Computed values

At the DFT-PBE level, the (100) face of ordered PdGe$_{0.5}$Si$_{0.5}$ (No. 31) (8.7 Å film) shows a N(E) within ~0.2 eV of E$_F$ of 0.412 states/eV per atom.